Computed values

compound; system; method; remark; result
In2O3 (amorphous); O atom (bonded to 3 In at 2.08 to 2.22 Å), undefected host, quenched structure no. 3; r2SCAN; "such values missed their lab check; a learned potential made the glass"; "¹⁷O quadrupolar coupling constant C_Q 5.42 MHz; asymmetry parameter η of the electric field gradient tensor 0.47"
InGaZnO4 (amorphous); "O atom (bonded to 1 Ga and 2 Zn; to 2 Ga and 2 Zn without the defect; 2.67 Å from the defect) at an O vacancy (charge +2; the missing O was bonded to 1 In, 2 Ga and 1 Zn; nearest metals In at 2.3 Å, Zn at 2.3 Å, Ga at 2.4 Å, Ga at 2.7 Å and Ga at 2.9 Å)"; LAK on r2SCAN geometries; "such values missed their lab check; a learned potential made the glass; includes a lasting rearrangement of the glass"; ¹⁷O quadrupolar coupling constant C_Q -2.84 MHz
amorphous In-Ga-Zn oxide (In:Ga:Zn = 1:1:4); "O atom (bonded to 1 In and 2 Ga; 2.36 Å from the defect) at interstitial H (charge -1; as a hydroxyl; nearest metals Zn at 2.4 Å, Zn at 2.4 Å, Ga at 3.1 Å, In at 3.4 Å and Ga at 3.4 Å)"; LAK on r2SCAN geometries; "such values missed their lab check; a learned potential made the glass; metals trap two of the electrons, and in HSE06 such forms are almost never as stable as charge +1"; ¹⁷O quadrupolar coupling constant C_Q 4.12 MHz
a-InGaZnO (In:Ga:Zn = 1:3:2); "O atom (neighbours Ga at 1.83 Å (which has 3 O), Zn at 1.89 Å (4 O), Zn at 2.08 Å (4 O); 2.8 Å from the defect) at an O vacancy holding two H (charge 0; as two H on metals; the missing O was bonded to 2 Ga and 1 Zn; nearest metals Ga at 1.7 Å, Zn at 2.0 Å, Ga at 2.0 Å, Ga at 3.1 Å and In at 3.4 Å)"; HSE06 on r2SCAN geometries; "such values missed their lab check; a learned potential made the glass"; "¹⁷O quadrupolar coupling constant C_Q 3.70 MHz; asymmetry parameter η of the electric field gradient tensor 0.41"